Computed values

With HSE06, we obtain for the Ga_Al–Mg_Al pair in θ-alumina in C2/m, no. 12 (charge 0, spin 1/2, on the Al site with 4 O at a mean 1.77 Å and the Al site with 6 O at a mean 1.93 Å, about C1 symmetry, nucleus: Al with 6 O at 1.87 to 1.97 Å, 1.97 Å from the atom with the most spin) (remark: HSE06, which gave the structure, may spread the hole too far; the isotropic part lacks core polarization) a principal ²⁷Al hyperfine value (smallest in size) of -13.0 MHz, a principal ²⁷Al hyperfine value (middle in size) of -16.1 MHz and a principal ²⁷Al hyperfine value (largest in size) of -16.2 MHz. Calculations on the S_N–Zr_Al pair in aluminum nitride (charge +1, spin 1/2, about Cs symmetry, nucleus: Al with 3 N at 1.85 to 1.86 Å and 1 S at 2.20 Å, 3.83 Å from the atom with the most spin) with HSE06 (remark: the isotropic part lacks core polarization) yield a principal ²⁷Al hyperfine value (smallest in size) of 28.4 MHz, a principal ²⁷Al hyperfine value (middle in size) of 28.7 MHz and a principal ²⁷Al hyperfine value (largest in size) of 37.0 MHz.